formula, symmetry, system, theory, mean atomic volume [A^3/atom]
rhombohedral GeBiSbTe₄, R3m, (0001) plane strained biaxially by +2%, rVV10, 34.0
trigonal GeSSe, P3̄m1, -, rVV10, 22.1